{"formula": "TiSi2", "sg": "Fddd", "case": "C54 structure, axes b < a < c, in uniaxial strain normal to (010), lateral lattice held", "xc": "DFT (r2SCAN)", "remark": "past the first instability in r2SCAN", "separation of the titanium–silicon neighbours most extended by the load at 18% applied tensile strain [angstrom]": 3.139, "separation of the titanium–silicon neighbours most extended by the load at 19.4% applied tensile strain [angstrom]": 3.173, "separation of the titanium–silicon neighbours most extended by the load at 21% applied tensile strain [angstrom]": 3.212, "separation of the titanium–silicon neighbours most extended by the load at 24% applied tensile strain [angstrom]": 3.285}
{"formula": "CoSi2", "sg": "Fm-3m", "case": "diffusion of interstitial O", "xc": "r2SCAN+rVV10 on rescaled r2SCAN geometries", "remark": "not checked against measurements; one hop wasn't confirmed by a DFT saddle, so a barrier may be higher", "3D migration energy barrier Em without zero-point correction [eV]": 1.18, "migration energy Em for three-dimensional diffusion including r2SCAN ZPE [eV]": 1.18}
{"formula": "2H-AlN", "case": "Cr replacing Al, spin-polarized, total moment 1 μB at charge state +2 and 2 μB at charge state +1", "xc": "hybrid DFT (HSE06)", "remark": "such barriers missed their lab check, and real ones can be far lower", "classical hole capture barrier at charge +1 from the configuration coordinate diagram [eV]": 0.12, "Marcus barrier for hole capture in charge state +1 [eV]": 0.12}
{"formula": "anatase TiO2", "sg": "I41/amd", "case": "N on O's site, net spin 1 μB at charge +2 and 0 μB at charge +1, in a metastable form at charge +2", "xc": "hybrid DFT (HSE06)", "remark": "one charge is never the lowest (negative U); such barriers missed their lab check, and real ones can be far lower", "ΔEb for electron capture, q = +2 (classical, from potential energy curves along the configuration coordinate) [eV]": 0.00, "Marcus activation energy for electron capture by the defect in charge state +2 [eV]": 0.00}
{"formula": "O interstitial near where HfO2 meets the (0001) face of GaN", "case": "1.0 Å into the amorphous HfO2 from interface 1, the Ga face, (0001), of GaN against HfO2, bonded to 2 Ga + 1 N at charge +2, bonded to 1 Ga + 2 Hf at charge -2", "xc": "TASK", "remark": "one site in one model; includes a wider rearrangement of the stack; the defect moves or rebonds away from this site; not converged with the cell's size; the same calculation in HSE06 missed its lab check", "E(0/-2) − EV, with EV of GaN [eV]": 0.51}
{"formula": "OH-terminated β-Ga2O3(010) with 5.8 terminal and 5.8 bridging hydroxyls per nm²", "case": "Sn atom (in C4H12N2Sn; bonded to 2 N, and to 4 O of the surface) of the adsorbed product of the step O-H* + O-Sn(NMe2)3* → (O)2Sn(NMe2)2* + HNMe2 (earlier: Sn(NMe2)4 binds at O-H and loses NMe2 as HNMe2), θ = 0.73 nm⁻²", "xc": "r2SCAN ΔSCF on r2SCAN+rVV10 geometries", "remark": "its lab check passed, but had no case like this; its calibration, in a metal, may not carry over; the product may have lower forms", "EB(Sn 3d5/2) (adsorbate-free surface E_vac = 0, calibrated to one experimental line) [eV]": 491.13}
{"formula": "an O vacancy near the interface of amorphous La2O3 on amorphous HfO2", "case": "3.2 Å into the amorphous HfO2 from interface 1, at a site bonded to 4 Hf, Fermi level at the VBM of amorphous La2O3, against O2 molecules", "xc": "hybrid DFT (HSE06)", "remark": "one site in one model; not checked against measurements", "formation energy of the +1 charge state [eV]": 2.69, "formation energy of the 0 charge state [eV]": 6.04}
{"formula": "uncovered (0001) face of ruthenium", "case": "band of the torsion of CH3 bonded to Si (mixed with the torsion of CH3 bonded to N; one mode per cell) at the reacting site after the step SiMe3* → SiMe2* + Me* (earlier: SiMe3(NMe2) dissociates at its bond to NMe2), 1.0 nm² surface cell", "xc": "r2SCAN+rVV10", "remark": "not checked against measurements; the product may have lower forms", "IIR per cell (E ⊥ surface) [km/mol]": 0.2}
{"formula": "gaseous RhCp(CO)(N2)", "case": "name: carbonyl(cyclopentadienyl)(dinitrogen)rhodium", "xc": "binary-encounter-Bethe (BEB) theory on G0W0 levels//ωB97X-D3(BJ)", "remark": "not checked against measurements", "total electron-impact ionization cross section Q_ion(50 eV) [Å²]": 23.2, "total electron-impact ionization cross section Q_ion(70 eV) [Å²]": 24.7, "total electron-impact ionization cross section Q_ion(100 eV) [Å²]": 24.4, "total electron-impact ionization cross section Q_ion(200 eV) [Å²]": 19.8, "total electron-impact ionization cross section Q_ion(500 eV) [Å²]": 11.9, "total electron-impact ionization cross section Q_ion(1000 eV) [Å²]": 7.28}
{"formula": "indium zinc oxide (amorphous, 1 In per 1 Zn)", "case": "O atom (neighbours In at 2.14 Å (which has 5 O), In at 2.15 Å (4 O), In at 2.16 Å (4 O); 1.53 Å from the defect) at an O vacancy (charge +2; the missing O was bonded to 4 In; nearest metals In at 1.7 Å, In at 2.5 Å, In at 2.7 Å, In at 2.7 Å and Zn at 3.5 Å), broadening of 1 eV, energy axis shifted so the ZnO peak matches experiment", "xc": "r2SCAN with half a core hole", "remark": "not checked against measurements; a learned potential made the glass; the structure isn't a minimum in HSE06", "peak absorption cross section at the oxygen K edge (1st peak out of 3) [Mb]": 1.41, "O K-edge XANES peak height (absolute cross section, 2nd of 3 peaks) [Mb]": 0.78, "absolute height of the 3rd of 3 oxygen K-edge absorption peaks [Mb]": 0.47}
{"formula": "Mo-site-doped 2H-MoTe2 (P63/mmc) with an atomic ratio Os/(Mo + Os) of 4.17% (5.4×10²⁰ cm⁻³)", "case": "bulk, neutral dopants in a periodic supercell, pristine r2SCAN+rVV10 lattice constants, C2v site symmetry, SOC neglected", "xc": "r2SCAN on r2SCAN+rVV10 geometries", "remark": "not checked against measurements; other states lie between the host-like edges", "theoretical dopant-induced band-gap change ΔEg between host-derived band edges [eV]": 0.052}
{"formula": "α-cristobalite SiO2(101) with 4.9 single silanols per nm²", "case": "reaction O-Si(SiCl3)Cl2* + NH3 → O-SiCl2(NH2)* + SiHCl3 (co-reactant's ligand exchange; following O-H* + Si2Cl6 → O-Si(SiCl3)Cl2* + HCl; the grafted Si is bonded to one O of the surface; SiCl3 = trichlorosilyl), 1.63 nm² cell", "xc": "HSE06-D3(BJ)//r2SCAN+rVV10", "theoretical electronic gap of the thin slab model with its surface states prior to the reaction step [eV]": 6.80, "position of the slab's highest filled level on the vacuum scale prior to the reaction step [eV]": -8.32, "lowest unoccupied orbital energy of the unreacted slab on the vacuum scale [eV]": -1.52, "theoretical electronic gap of the thin slab model with its surface states in the TS structure [eV]": 4.57, "theoretical post-reaction bandgap of the thin slab with surface states included and any volatile product desorbed [eV]": 6.25, "post-reaction HOMO level of the slab relative to E_vac (any gaseous by-product removed) [eV]": -7.74}
{"formula": "amorphous In-Ga-Zn-O (In:Ga:Zn = 1:1:4)", "case": "O atom (bonded to 2 In and 2 Zn at 1.97 to 2.25 Å), quenched sample no. 6, free of defects", "xc": "r2SCAN with semicore states", "remark": "such values missed their lab check; a learned potential made the glass", "¹⁷O quadrupolar coupling constant C_Q [MHz]": -2.41}
{"formula": "reaction AlCpCl2* → AlCpCl* + Cl* on Al/Cu-terminated θ-CuAl2(101)", "xc": "r2SCAN+rVV10//rev-vdW-DF2", "remark": "the same calculation in rev-vdW-DF2 missed its lab check", "activation energy from the adsorbed reactant [eV]": 0.10, "apparent activation energy relative to the gas-phase reactant [eV]": -1.70}
{"formula": "MgF2", "sg": "P42/mnm", "case": "rutile prototype, Strukturbericht C4", "xc": "DFT (r2SCAN)", "a-axis lattice constant [angstrom]": 4.610, "lattice parameter c [angstrom]": 3.035, "expt.": "a = 4.621 Å (tetragonal)"}
{"formula": "WC", "sg": "P-6m2", "case": "V_C–B complex, B coordination: 6 W + 2 C", "xc": "DFT (r2SCAN)", "q_Bader(B) [e]": -0.89, "B Bader volume [Å3]": 8.6}
{"formula": "SiH2I2* scission to SiH2I* + I* on Si-terminated Mo3Si (110) precovered by 5.9 I nm⁻²", "case": "supercell area of 1.35 nm²", "xc": "RPBE//rev-vdW-DF2", "remark": "only an estimate, as no saddle converged", "reverse activation energy relative to the separately adsorbed products [eV]": 0.29}
{"formula": "MoS2", "case": "recoiling S atom, 2H polytype, bonded to 3 Mo, 150-atom cell at 0 K, at r2SCAN+rVV10's lattice, kicked along [0.7 0.3 -1 0.48], 31° from pointing at a bonded neighbour, on a line that passes 0.8 Å from the S atom 4.4 Å ahead, one trajectory after a recoil of 51.4 eV", "xc": "r2SCAN molecular dynamics", "excess potential energy over the defect-free crystal at t = 38.92 fs [eV]": 18.91, "excess potential energy over the defect-free crystal at t = 58.26 fs [eV]": 30.47, "excess potential energy over the defect-free crystal at t = 87.22 fs [eV]": 37.43, "excess potential energy over the defect-free crystal at t = 134.12 fs [eV]": 33.92, "excess potential energy over the defect-free crystal at t = 197.11 fs [eV]": 33.70, "excess potential energy over the defect-free crystal at t = 296.11 fs [eV]": 26.00}
{"formula": "amorphous In-Ga-Zn-O (In:Ga:Zn = 10:1:1)", "case": "In atom (bonded to 5 O at 2.05 to 2.28 Å), quenched sample no. 5, free of defects", "xc": "LAK on r2SCAN geometries", "remark": "such values missed their lab check, which had only other elements; a learned potential made the glass", "C_Q(¹¹⁵In) [MHz]": 157}
{"formula": "sapphire (Al2O3)", "case": "complex formed by Cl replacing O and N replacing O, charge +1, spin 1/2, about C1 symmetry, nucleus: Al with 5 O at 1.87 to 1.99 Å and 1 N at 1.93 Å, 1.93 Å from the atom with the most spin", "xc": "DD-PBE0 on HSE06 geometries", "e²qQ/h of ²⁷Al [MHz]": -4.28, "integrated spin magnetization in the atom's Voronoi volume [electrons]": 0.002}
{"formula": "HfO2 (polar orthorhombic, No. 29) doped with Ba and W on 6.25% and 6.25% of the cation sites respectively", "case": "fully relaxed, single Hf28Ba2W2O64 SQS", "xc": "r2SCAN+rVV10", "mean net Bader charge of Ba [e]": 1.54, "mean net Bader charge of Hf [e]": 2.73, "mean net Bader charge of W [e]": 3.12, "mean net Bader charge of O [e]": -1.34}
{"formula": "baddeleyite (ZrO2)", "case": "complex formed by Mg replacing Zr and Ti replacing Zr, charge -1, spin 1/2, about C1 symmetry, nucleus: Zr with 7 O at 2.06 to 2.26 Å, 2.26 Å from the atom with the most spin", "xc": "r2SCAN on HSE06 geometries", "remark": "this charge is never the stable one", "quadrupolar coupling constant of ⁹¹Zr [MHz]": -30.8, "integrated spin magnetization in the atom's Voronoi volume [electrons]": -0.013}
{"formula": "wurtzite GaN", "sg": "P63mc", "case": "complex formed by P replacing N and Be in an interstitial position, charge +1, spin 1/2, about Cs symmetry, nucleus: Ga with 3 N at 1.92 Å and 1 P at 2.24 Å, 4.3 Å from the atom with the most spin", "xc": "PBEsol on HSE06 geometries", "remark": "this charge is never the stable one; the isotropic part lacks core polarization", "isotropic hf interaction constant a of ⁶⁹Ga [MHz]": 176, "b(⁶⁹Ga) (axial hf term, A∥ = a + 2b) [MHz]": 4.59}
{"formula": "Re", "sg": "P63/mmc", "case": "vacancy-mediated Hf diffusion, substituting for Re, as a complex with a vacant Re site", "xc": "DFT (r2SCAN)", "Bader atomic charge of hafnium in the transition-state configuration [e]": 1.53, "local magnetic moment on Hf in the transition state [μ_B]": 0, "V_rel (saddle point) [Å3]": 2.6, "shortest Hf–Re separation in the transition-state geometry [angstrom]": 2.73}
{"formula": "ZnSnO3 glass", "case": "reaction Zn-O + H2 → Zn-H + H-O of one molecule with one Zn-O bond, lowest obtained in a survey of bonds of the same type", "xc": "rev-vdW-DF2 on r2SCAN+rVV10 geometries", "remark": "barely checked against measurements; a learned potential made the glass; probably about 0.2 eV too low, to judge by coupled cluster on molecules; the search is unsure in glasses with a metal; reducing the cations instead may be far more favourable; the molecule may have easier ways to react; includes a lasting rearrangement of the glass", "ΔE‡ (relative to the separated gas molecule and glass) [eV]": 0.89}
{"formula": "gallium zinc oxide (amorphous, 1 Ga per 1 Zn)", "case": "O atom (bonded to 1 Ga and 2 Zn; 2.79 Å from the defect) at an O vacancy holding one H (charge -1; as H on metal; the missing O was bonded to 2 Ga and 2 Zn; nearest metals Ga at 1.7 Å, Zn at 2.1 Å, Ga at 2.3 Å, Zn at 2.4 Å and Zn at 2.8 Å)", "xc": "DFT (r2SCAN)", "remark": "such values missed their lab check; a learned potential made the glass; it may ionize in a larger cell; metals trap two of the electrons", "¹⁷O quadrupolar coupling constant C_Q [MHz]": 5.06, "EFG tensor asymmetry": 0.56}
{"formula": "clean AlN(10-10)", "case": "neutral Y atom on Al's site, 1.23 nm² cell", "xc": "r2SCAN+rVV10", "remark": "this method missed its lab check", "E(top layer) − E(layer 6) [eV]": -2.38, "segregation energy from the 6th to the 2nd atomic layer, negative if favorable [eV]": -0.39, "E_seg(6→4), negative = favourable [eV]": -0.09}
{"formula": "cleavage of the Si–N bond of the silicon nitride cluster model Si(NH2)3-NH2 by H3PO4 in aqueous solution", "case": "4 additional explicit water molecules, 1 M etchant, associative mechanism, second alternative to the lowest pathway found", "xc": "LC-ωPBE-D3(BJ)/SMD//B3LYP-D4", "remark": "this method missed its lab check; ωB97M-V's Si-N barriers are far below those from measured etch rates", "largest free energy barrier at 25 °C measured from the reactants or any preceding minimum [kJ/mol]": 56.7}
{"formula": "fourth transition state in the aqueous cleavage of the Sc-O bond of Sc(OH)F(H2O)-OSc(OH)2(H2O) (a cluster model of Sc2O3) by HF2⁻", "case": "3 further explicit waters, etchant at 1 mol/L, a path on which the metal first binds the new group; at this point: Sc-O breaks", "xc": "B3LYP-D4/C-PCM", "Sc–O distance to the leaving group [angstrom]": 2.808, "imaginary frequency (absolute value) [cm^-1]": 47}
{"formula": "H-terminated Si(110) (one H per surface Si atom)", "case": "etch step (*Si)(*SiH)2SiI + HI(g) → (*Si)(*SiH)SiI2 + *SiH2 (HI breaking the Si-Si chain bond), cell area 1.25 nm²", "xc": "r2SCAN+rVV10", "remark": "not checked against measurements", "energy of adsorption before reaction (negative = favourable) [eV]": -0.21, "product energy minus the sum of the isolated reactant energies [eV]": 1.71, "reaction energy E_rxn of product formation at the best site located, referenced to infinitely separated reactants [eV]": 1.53}
{"formula": "Ti_Zn-doped Zn2SnO4 (P4122) at 3.12% Zn-site occupancy, 7.7×10²⁰ cm⁻³", "case": "neutral dopants periodically arranged on sites with 6-fold oxygen coordination, undoped lattice constants from r2SCAN, SOC omitted", "xc": "DFT (r2SCAN)", "remark": "the same calculation in HSE06 missed its lab check", "theoretical dopant-induced band-gap change ΔEg between host-derived band edges [eV]": 0.014}
{"formula": "reaction iPr-dad* → 2 CH3CH(CH3)NCH* on Al-terminated NiAl(100)", "case": "iPr-dad: 1,4-diisopropyl-1,4-diazabutadiene", "xc": "rev-vdW-DF2", "r‡(C–C), breaking bond [angstrom]": 2.03, "modulus of the imaginary harmonic frequency of the transition structure on a rigid slab [cm^-1]": 344, "Q_ads^TS (Bader, net) [e]": -2.55, "zero-point energy correction to the forward activation energy [eV]": -0.04}